Simulation summary

We ran transition-state theory on HSE06-D3(BJ)//r2SCAN+rVV10 on the reaction O-Si(SiCl3)Cl(OH)* + H2O → O-Si(SiCl3)(OH)2* + HCl (co-reactant's ligand exchange; following O-H* + Si2Cl6 → O-Si(SiCl3)Cl2* + HCl and then O-Si(SiCl3)Cl2* + H2O → O-Si(SiCl3)Cl(OH)* + HCl; the grafted Si is bonded to one O of the surface; SiCl3 = trichlorosilyl) on α-cristobalite SiO2(101) with 4.9 single silanols per nm² (1.63 nm² cell) (remark: r2SCAN+rVV10 missed its lab check on barriers; a higher saddle may lie on the way; a lower path may exist) and found that its log10 of the rate constant of crossing the barrier in s⁻¹ (from the adsorbed state, 300 °C) is 1.0 and its log10 of the rate constant of crossing the barrier in s⁻¹ (from the adsorbed state, 400 °C) is 2.5.